Al$_4$TaHf (F$\bar{4}$3m, No. 216) was studied in r²SCAN, where its formation energy equals -0.38 eV per atom.
Sn$_5$SrCl$_{12}$ (C2/m, No. 12) was studied in r²SCAN+rVV10, where its formation energy equals -1.41 eV per atom.
GaIrMnNb (F$\bar{4}$3m, No. 216) was studied in r²SCAN, where its formation energy equals -0.39 eV per atom.
Within r²SCAN+rVV10, VTe$_3$ (P2$_1$/m, No. 11) is found to have a formation energy of -0.29 eV per atom.
Ag$_2$TmErS$_4$ (P2/m, No. 10) was studied in r²SCAN+rVV10, where its formation energy equals -1.55 eV per atom.
GaInBa$_2$O$_5$ (Imma, No. 74) was studied in r²SCAN, where its formation energy equals -2.47 eV per atom.
Ag$_2$NiB$_2$O$_6$ (C2/m, No. 12) was studied in r²SCAN+U, where its formation energy equals -1.40 eV per atom.
AuHgRbSe$_2$ (P2/c, No. 13) was studied in r²SCAN+rVV10, where its formation energy equals -0.59 eV per atom.
Within r²SCAN, Zn$_3$Rb$_4$CsF$_{12}$ (Im$\bar{3}$m, No. 229) is found to have a formation energy of -2.64 eV per atom.
Ga$_6$NiCe (P4/mmm, No. 123) was studied in r²SCAN, where its formation energy equals -0.49 eV per atom.
Within r²SCAN+rVV10, RhK$_2$Br$_2$Cl$_4$ (I4/mmm, No. 139) is found to have a formation energy of -1.37 eV per atom.
Within r²SCAN, Ir$_3$MoTi$_4$ (I4/mmm, No. 139) is found to have a formation energy of -0.86 eV per atom.